Calculated properties

| crystal | space group | case | functional | result |
|---|---|---|---|---|
| W3B2 | Immm | - | PBEsol | ΔEf -0.25 eV/atom |
| ScRu2Ge2 | P4/nmm | - | r2SCAN | ω_max(Γ) without LO-TO splitting 315 cm-1; minimum optical vibrational frequency -77 cm-1 |
| LiAl2O4H | R-3m | - | a symmetry test for piezoelectricity | max. harvester FoM e31,f²/ε 0.0 GPa; hydrostatic charge constant (dh) 0.0 pC/N; largest shear piezoelectric strain constant 0.0 pC/N; maximum thickness-shear electromechanical coupling coefficient k² 0.0 % |
| Y2Cu3Zn8Ga6 | R-3m | - | PBEsol | shear modulus G 54 GPa; Young's modulus E 137 GPa |
| ScNb3O6 | P6322 | (0001) surface plane | r2SCAN | specific surface energy 1.61 J m⁻² |
| Ag7HgZrTa7O24 | R3 | - | r²SCANh | magnetic moment per atom 0.00 Bohr magnetons per atom |
| ordered Sn0.375Ge0.5Si0.125 | C2 | - | r²SCAN+rVV10 | magnetic moment per atom 0.00 Bohr magnetons per atom |
| HgCd3In2As2S4 | P1 | bands: hse06, direction: fastest, kelvin: 300, field: 100, length: 50 | ensemble Monte Carlo (on r²SCAN's valleys corrected by HSE06) | peak electron drift velocity 2.20 10⁷ cm/s; field E at which electron vd reaches 90% of v_max 18 kV/cm; electric field at peak electron drift velocity 24 kV/cm; electron velocity roll-off from the peak field Ep to 2E_p 32 %; electron drift velocity under an applied field of 100 kV/cm 0.91 10⁷ cm/s; average energy per electron in an electric field of 100 kV/cm 1.216 eV |
| V4C2P | Cmcm | spin-orbit: if heavy | r2SCAN | ωln 26.9 meV; clean-limit λL (r2SCAN, SOC-corrected where applicable) 88 nm; clean-limit coherence length (r2SCAN, with any SOC correction) 45 nm; r2SCAN Fermi-surface spread of the superconducting gap Δk, including any spin-orbit correction 42 %; λep⟨(ħω)²⟩ in r²SCAN, including any correction for spin–orbit coupling 805 meV² |
| ordered GeTe0.75S0.25 | R-3m | - | HSE06 | theoretical direct gap Eg^dir 0.66 eV |
| high-pressure orthorhombic iron tetraphosphide | - | - | r2SCAN | magnetic moment per atom 0.00 Bohr magnetons per atom |
| EuTa2WS6 | P-6 | - | r2SCAN | ΔEf -1.44 eV/atom |